First-principles data

Crystal  System  Functional  Remark  Mixing enthalpy ΔH_mix with respect to FeS and FeSe in the same 2D structure [meV atom⁻¹]
ordered FeSe₀.₂₅S₀.₇₅  two-dimensional (2D) nanosheet  WC  doubtful: the cell and its end members may not have kept one structure  -3.965